Formula; Space group; Theory; net spin moment [μ_B/atom]
orthorhombic YAsO3; Pnma; HSE; 0.00
FeSe2; P21/c; r2SCAN+rVV10; 0.00